Computed values

formula & space group & system & theory & result \\
\hline
LiIr3 & Imm2 & (101) surface & DFT-r2SCAN & surface formation energy 2.40 J/m^2 \\
Ba$_3$MoO$_6$ & P2$_1$/c & - & DFT-r2SCAN & ρ$_{calc}$ 5.94 g/cm3; formation energy ΔE$_{cp}$ relative to the most competing phases 23 meV per atom; cohesive energy E$_c$ 5.67 eV atom⁻¹ \\
monoclinic Na3YCl6 & P21/c & - & r2SCAN+rVV10 & ρ$_{calc}$ 2.53 g/cm3; formation energy ΔE$_{cp}$ relative to the most competing phases 5 meV per atom; cohesive energy E$_c$ 3.93 eV atom⁻¹ \\
Zr$_6$N$_5$ & C2/m & - & RPBE & E$_{ads}$ of CO (RPBE) -2.698 eV \\